Calculated properties

* MgGaAlO4 in Imma, +3% biaxial strain in the (001) plane, other dimensions held: AM05 average electron effective mass 0.30 m_e
* rhombohedral lanthanum zinc titanate (La2ZnTiO6) in No. 148, -1% (0001) biaxial strain: LDA (remark: doubtful) average electron effective mass 3.32 m_e
* trigonal ordered Hg0.25Cd0.75S0.75Se0.25 in No. 156: PBE (remark: doubtful: the gap is so narrow that the bands may be inverted) average electron effective mass 0.05 m_e
* TiSiC2 in Cm, -1.2% biaxial strain in the (001) plane: r²SCAN (remark: doubtful) average electron effective mass 0.57 m_e
* hexagonal ordered W0.5Mo0.5Te2 in No. 187: LDA+SOC average electron effective mass 0.45 m_e
* triclinic MnCuO2 in No. 2, +4.5% equibiaxial strain in (001), other strain components zero: PBEsol (remark: doubtful: the k-points may have missed a band edge, or a crossing of bands) average electron effective mass 0.95 m_e
* trigonal ZnBeSeTe in No. 156, -1.5% (0001) biaxial strain: PBEsol average electron effective mass 0.52 m_e
* Y2ScInN4 in Pmmm, +4.5% shear strain between [100] and [010]: LDA average electron effective mass 0.20 m_e
* monoclinic In3P2As in No. 8: r²SCAN average electron effective mass 0.06 m_e
* rhombohedral AlGa5N6 in No. 146, -0.8% (0001) biaxial strain: r²SCAN average electron effective mass 0.21 m_e
* rhombohedral sodium indate (NaInO2) in No. 166: PBEsol average electron effective mass 0.27 m_e
* Mg2ZnCdO4 in P-4m2, -2% uniaxial strain along [110]: PBE+D3 average electron effective mass 0.25 m_e
* trigonal SnHf2Sr3O9 in No. 164, +1.6% (0001) biaxial strain: PBEsol average electron effective mass 0.39 m_e
* monoclinic ordered Ge1.5Si1.5N4 in No. 6, +0.75% (001) biaxial strain: revPBE average electron effective mass 0.43 m_e
* 8H-zinc sulfide in No. 186: PBEsol+D3(BJ) average electron effective mass 0.17 m_e; vs experiment: ZnS (phase not stated): electron mass = 0.28 m_e (300 K)
* tetragonal ordered BaZr0.5Ti0.5O3 in No. 123: PBE average electron effective mass 0.63 m_e
* WMoSe2Te2 in Imm2, +2% uniaxial strain along [001]: PBE+D3(BJ) average electron effective mass 0.54 m_e
* ordered W0.75Mo0.25S1.75Te0.25, isolated sheet, biaxial strain ε∥ = -1.2%: GFN1-xTB (tight binding) average electron effective mass 1.44 m_e
* cubic perovskite lead metastannate, under 6 GPa pressure: PBE average electron effective mass 0.26 m_e
* rhombohedral GaInO3 in No. 155: vdW-DF-cx average electron effective mass 0.15 m_e
* trigonal ordered Cd0.5Zn0.5S in No. 156, +3% (0001) biaxial strain: PBE+U average electron effective mass 0.16 m_e
* rhombohedral HfBi2NiO6 in No. 146: PBEsol average electron effective mass 1.30 m_e
* monoclinic VTaO5 in No. 11, +2.4% (001) biaxial strain: r²SCAN average electron effective mass 3.31 m_e
* tetragonal W2LaLiSe8 in No. 82: r²SCAN average electron effective mass 0.87 m_e
* tetragonal PdCs2I6 in No. 139, -1% (001) biaxial strain: r²SCAN (remark: doubtful: the gap is so narrow that the bands may be inverted) average electron effective mass 0.14 m_e
* orthorhombic Ti2LaKO6 in No. 38: PBE average electron effective mass 1.01 m_e
* Ca2HfZrO6 in P4/mmm, on the lattice of Sr2HfZrO6: mBJ average electron effective mass 0.66 m_e
* monoclinic H4MnO2BrCl in No. 8, uniaxially strained by +1.5% along [010]: PBE (remark: doubtful) average electron effective mass 2.57 m_e
* Li2TeO4 in Cmcm: PBE average electron effective mass 0.57 m_e
* SrZrO3 in Cm, on the lattice of CaZrO3: vdW-DF2 average electron effective mass 1.24 m_e
* In5Al3P8 in R3m, R3m order with 25% unlike pairs: PBEsol (remark: doubtful) average electron effective mass 0.11 m_e
* cubic ordered Ga0.25Al0.75N in No. 215, +1.6% (001) biaxial strain: r²SCAN average electron effective mass 0.45 m_e